{"formula": "ZnIn2Te4 (zinc indium telluride)", "sg": "I-4, No. 82", "case": "(110) facet", "xc": "r²SCAN", "remark": "may be polar", "surface energy σ [J/m²]": 0.42}
{"formula": "Ca2Zr3O8", "sg": "P-1, No. 2", "case": "(201) facet", "xc": "r²SCAN", "surface energy σ [J/m²]": 0.94}
{"formula": "Fe3Co2B2", "sg": "Cmmm, No. 65", "case": "(111) facet", "xc": "r²SCAN", "surface energy σ [J/m²]": 2.41}
{"formula": "cubic perovskite potassium tantalum oxide", "case": "(100) facet", "xc": "r²SCAN", "remark": "may be polar", "surface energy σ [J/m²]": 1.56}
{"formula": "Na2TlVO4", "sg": "I-42m, No. 121", "case": "(101) facet", "xc": "r²SCAN", "surface energy σ [J/m²]": 0.33}
{"formula": "Ta8C5", "sg": "P6_3mc, No. 186", "case": "(20-21) facet", "xc": "r²SCAN", "surface energy σ [J/m²]": 2.88}
{"formula": "BaAu", "sg": "Cmcm, No. 63", "case": "(111) facet", "xc": "r²SCAN", "surface energy σ [J/m²]": 0.47}
{"formula": "PdGaSn", "sg": "F-43m, No. 216", "case": "(111) facet", "xc": "GGA-PBEsol", "surface energy σ [J/m²]": 0.84}